First-principles data

r²SCAN+rVV10 gives a wurtzite-structured Al$_{0.67}$Sc$_{0.33}$N(0001) thin film with ruthenium (0001) top and bottom electrodes shorted together (8 cation planes thick, ordered alloy with zigzag chains of the rarer cation, hcp Ru strained to fit the film, abrupt single-domain model, with 1/3 N added for each outermost cation at its top interface) (remark: not checked against measurements) a ΔΦ$_{Bn}$ (mean of top and bottom interfaces, up minus down polarization) of -0.20 eV, an excess energy of the P↑ state over the P↓ state of -1.16 J/m^2 and a top-electrode voltage that equalises the energies of the two polarisation states (to first order) of 0.54 V.

RPBE on r²SCAN+rVV10 geometries gives the short-circuited TaN(111)/Pca2_1-Hf$_{0.5}$Zr$_{0.5}$O$_2$(001)/TaN(111) heterostructure with each electrode terminated by its Ta plane (8 cation planes thick, ordered alloy, rock-salt TaN strained to fit the film, abrupt single-domain model, polarization counted from cubic fluorite, with 1/2 O removed and 1/2 F added for each outermost cation at its top interface) (remark: not checked against measurements; an electrode reconstructed) a ΔΦ$_{Bn}$ (mean of top and bottom interfaces, up minus down polarization) of -0.24 eV and an excess energy of the P↑ state over the P↓ state of -0.47 J/m^2.

r²SCAN+rVV10 gives a shorted MIM capacitor with a wurtzite Al$_{0.67}$Sc$_{0.33}$N(0001) dielectric and Pt(111) electrodes (8 cation planes thick, ordered alloy with zigzag chains of the rarer cation, fcc Pt strained to fit the film, abrupt single-domain model, with W in place of the metal of the electrode's first plane at its top interface) (remark: not checked against measurements; an electrode reconstructed) a ΔΦ$_{Bn}$ (mean of top and bottom interfaces, up minus down polarization) of 0.20 eV, an excess energy of the P↑ state over the P↓ state of 2.11 J/m^2 and a top-electrode voltage that equalises the energies of the two polarisation states (to first order) of -0.95 V.

LDA on r²SCAN+rVV10 geometries gives a shorted capacitor of polar (Pca21) Hf0.5Zr0.5O2 (001) between Mo(110) electrodes (8 cation planes thick, ordered alloy, bcc Mo strained to fit the film, single domain, polarization counted from cubic fluorite, with Sn in place of all the outermost cations at its top interface) (remark: not checked against measurements; an interface reacted) a ΔΦ$_{Bn}$ (mean of top and bottom interfaces, up minus down polarization) of -0.24 eV and an excess energy of the P↑ state over the P↓ state of -0.74 J/m^2.